| compound | case | theory | remark | bulk energy of the parent phase with respect to monoclinic P21/c bulk [meV per cation] |
|---|---|---|---|---|
| Pca2_1 ZrO2 (001) slab in vacuum (6 cation layers) | polar c axis, 2 F⁻ adsorbed on the positive surface and 2 O replaced by F on the negative surface per 27 Å² cell, faces labeled by the as-cut polarization | HSE06 on r2SCAN+rVV10 geometries | not checked against measurements | 62.7 |
| t-HfO2 (001) slab in vacuum (P42/nmc, 6 cation layers) | hkl in the 3.6 × 3.6 × 5.2 Å cell setting, 3 H2O/25 Å² adsorbed on each face | HSE06 on r2SCAN+rVV10 geometries | not checked against measurements | 154.7 |